Computed values

r2SCAN gives CrMnCoSi (space group F-43m) a Cr-3d N(E$_{F}$) per eV per Cr atom of 0.61, a Mn-3d N(E$_{F}$) per eV per Mn atom of 0.053, a Co-3d N(E$_{F}$) per eV per Co atom of 0.39 and a Si-3p N(E$_{F}$) per eV per Si atom of 0.078.
r2SCAN predicts that Sr$_{2}$Au$_{3}$ZnGe$_{4}$ (space group P$\bar{4}$m2) has a Sr-4d N(E$_{F}$) per eV per Sr atom of 0.25, an Au-5d N(E$_{F}$) per eV per Au atom of 0.12, a Zn-3d N(E$_{F}$) per eV per Zn atom of 0.012, a Ge-4s N(E$_{F}$) per eV per Ge atom of 0.056 and a Ge-4p N(E$_{F}$) per eV per Ge atom of 0.46.
r2SCAN predicts that Nb$_{8}$Ir (space group Fmmm) has a Nb-4d N(E$_{F}$) per eV per Nb atom of 0.75 and an Ir-5d N(E$_{F}$) per eV per Ir atom of 0.25.
r2SCAN predicts that CaIrAl$_{2}$ (space group Cmcm) has a Ca-3d N(E$_{F}$) per eV per Ca atom of 0.29, an Ir-5d N(E$_{F}$) per eV per Ir atom of 0.35 and an Al-3p N(E$_{F}$) per eV per Al atom of 0.41.